First-principles data

Within DFT (r2SCAN), a Co-for-W substitution (CoW) in omega-WB2 (1 out of 16) is found to have a mean density of states in a window of roughly ±0.4 eV centred on EF of 0.279 states/eV per atom.
Within HSE06+D3(BJ), a 2D sheet of CuAsO2 in P-1 (1L) is found to have a conduction-band effective mass of 1.42 m₀.
Within PET-OMat-S (machine-learned potential), ordered Sr0.5Ca0.5ZnSn in C2/m is found to have a volume per atom of 26.7 A^3/atom.
Within SevenNet-0 (machine-learned potential), a Cl-for-O substitution (ClO) (4-fold site) in La4Zr3O12 in R-3 (1 out of 24) is found to have a ΔE_sub of 2.38 eV.
Within HISS, the (100) surface of GdCuOSe in P4/nmm (3.9 Å film) is found to have an E_vac − E_VBM of 4.89 eV.
Nb4Ir3Rh in Pmmm was studied in DFT (LDA), where its mean density of states in a window of roughly ±0.4 eV centred on EF equals 0.827 states/eV per atom.
Within PET-OMAD-S (machine-learned potential), PdIn2(0 1 0) in Fddd (thickness t = 7.4 Å) is found to have a surface energy per unit area of 0.86 J m⁻².
A neutral vacancy on the Si sublattice (VSi) (next to 4 C) in Si4C3Sn in R3m (32-atom simulation cell) was studied in DFT (PBEsol), where its mean density of states in a window of roughly ±0.4 eV centred on EF equals 0.214 states/eV per atom.
Au5In2 in C2/c was studied in DFT (PBEsol), where its mean density of states in a window of roughly ±0.4 eV centred on EF equals 0.284 states/eV per atom.
Ba4Zn2In(10-11) in R-3m (thickness t = 14.6 Å) was studied in hybrid DFT (HSE06), where its calculated band gap equals 0.00 eV.
IrCo4Al5(1 1 0) in P4/mmm (thickness t = 8.1 Å) was studied in vdW-DF3-opt1 (remark: doubtful: it includes the strain energy of another functional's geometry), where its surface energy per unit area equals 2.37 J m⁻².
BaIr2As2(1 0 0) in I4/mmm (thickness t = 8.1 Å) was studied in BEEF-vdW (remark: doubtful: it includes the strain energy of another functional's geometry), where its surface energy per unit area equals 0.77 J m⁻².